First-principles data

## Li4ScNbN4 (space group P2/m)
DFT (PBEsol) results
reciprocal of the direction-averaged inverse hole effective mass: 0.478 m_0

## BaPbZrHfO6 (space group P4mm), at 5 GPa
r2SCAN+rVV10 results
remark: doubtful
reciprocal of the direction-averaged inverse hole effective mass: 1.668 m_0